Simulation summary

compound	symmetry	case	method	remark	result	measured
B5N3PAs	Imm2	at 4 GPa	HSE06	-	computed smallest direct gap 1.258 eV	-
In2O3	C2/m	+3% uniaxial strain along [100]	HSE06	-	unit-cell parameter a 14.10 angstrom; unit-cell edge length b 3.302 angstrom; unit-cell edge length c 8.103 angstrom; ρ 7.453 g/cc; average distance from each atom to its closest neighbor 2.111 angstrom; shortest bond length from In to its first coordination sphere 2.070 angstrom	unstrained In2O3 (cubic, Ia-3): density = 7.18 g/cm³ (298 K)
orthorhombic Sc2TiN	Immm	at the lattice parameters of Sc2ZrN	SG4	-	density of states within about 0.2 eV of the Fermi energy 0.915 states/eV per atom; mean Fermi speed 2.125 10⁵ m/s	-
tetragonal ScPtPd2	P4/mmm	-	PET-OMat-S (machine-learned potential)	-	lowest Γ-point phonon frequency excluding acoustic modes (imaginary reported as negative) 119.5 cm-1	-
orthorhombic Ca2AsSb2	Immm	-	r²SCAN+SOC	-	mean atomic volume 27 Å3/atom	-
monoclinic Ti4GaSn	C2/m	-	WC	-	density of states within about 0.2 eV of the Fermi energy 0.721 states/eV per atom	-
monoclinic MgCdTe2	Cm	-	OFR2	-	mean atomic volume 34 Å3/atom	-
monoclinic SiGeO4	P2/c	-	HSE06+BSE	-	index of refraction n at a wavelength of 589 nm accounting for electron-hole attraction 1.919	-
hexagonal PdIn	P6_3/mmc	at the lattice parameters of AuIn	LDA	-	density of states within about 0.2 eV of the Fermi energy 0.378 states/eV per atom; mean Fermi speed 8.421 10⁵ m/s	-
triclinic Ba2AsP7	P1	-	TM	-	directional harmonic mean hole mass ⟨1/m_h*⟩⁻¹ 0.870 m₀	-
CdMg6S7	R3m	-	LDA	doubtful: it includes the strain energy of another functional's geometry	heat of formation -1.4 eV per atom	-
rhombohedral HgSc4Sb4S	R3m	-	PBEsol	-	effective mass of electrons 0.36 m₀	-